Compound & Space group & Theory & Energy of formation [eV/atom] \\
\hline
rhombohedral RbTaF6 (rubidium hexafluorotantalate) & R-3m & r²SCAN & -3.5 \\